Q: What does r²SCAN give for Ta3Nb3Mo2WMn3 (Imm2)?
A: The mean W–neighbor distance (8 nearest neighbors) is 2.726 angstrom.

Task: estimate the r²SCAN result for V4MoW3 (Fmmm).
Answer: mean W–neighbor distance (8 nearest neighbors) 2.665 angstrom